crystal & symmetry & case & method & lattice thermal conductivity (a) [W/(m K)] & lattice thermal conductivity (b) [W/(m K)] & lattice thermal conductivity (c) [W/(m K)] \\
\hline
P2Te2O9 & Cc & T = 600 K & r2SCAN & 1.7 & 1.3 & 1.3 \\